Computed values

[PBEsol ΔSCF on r2SCAN+rVV10 geometries] F-terminated amorphous Al2O3 (7.2 F nm⁻²), surface Al atom (bonded to F and 4 O, and to S of the adsorbate; 1.7 Å below the adsorbate-free surface's top heavy atom) beside intact adsorbed EtSH, surface concentration Γ = 0.90 nm⁻² (remark: its lab check passed, but had no case like this; one small patch, and a learned potential made the glass; the surface is metastable, as it has a lower form; a bond of the surface opens): aluminum 2p3/2 core-electron binding energy shift (ΔCEBE) from the same level in the substrate = 0.34 eV
[r2SCAN ΔSCF on r2SCAN+rVV10 geometries] bare NiAl(110), surface Al atom (bonded to 6 Ni and 4 Al, and to Cl of the adsorbate; level with the adsorbate-free surface's top heavy atom) beside reacted SiMeCl3 (split into CH3Cl2Si (on Ni) and Cl (on Al and Ni)), coverage 1.08 per nm² (remark: its lab check passed, but had no case like this; other products may be lower): aluminum 2p3/2 core-electron binding energy shift (ΔCEBE) from the same level in the substrate = 0.51 eV, initial-state part of BE(Al 2p3/2) − BE(substrate Al 2p3/2) = 0.60 eV, final-state (screening) contribution to the Al 2p3/2 binding energy shift from the substrate line = -0.09 eV
[RPBE ΔSCF on r2SCAN+rVV10 geometries] bare (110) face of RuAl, surface Al atom (bonded to 6 Ru and 2 Al, and to N and Si of the adsorbate; 0.2 Å above the adsorbate-free surface's top heavy atom) beside reacted SiH2(NMe2)2 (split into C4H12N2Si (on Al and Ru) and 2 × H (on Ru)), surface concentration Γ = 1.00 nm⁻² (remark: its lab check passed, but had no case like this; other products may be lower): aluminum 2p3/2 core-electron binding energy shift (ΔCEBE) from the same level in the substrate = 0.62 eV
[HSE06 ΔSCF on r2SCAN+rVV10 geometries] AlN(0001) slab with a mixed top termination of 75% Al–NH2 and 25% Al–NH3, surface Al atom (bonded to 3 N, and to Cl of the adsorbate; 1.9 Å below the adsorbate-free surface's top heavy atom) beside reacted Si2Cl6 (split into Cl5H2NSi2 (with NH2 from the slab, with no bond to the surface) and Cl (on Al)), surface concentration Γ = 1.00 nm⁻² (remark: its lab check passed, but had no case like this; the slab has an unscreened polarization field; the slab's own field lowers the top's lines by roughly 0.55 eV against the substrate's; other products may be lower): aluminum 2p3/2 core-electron binding energy shift (ΔCEBE) from the same level in the substrate = 0.16 eV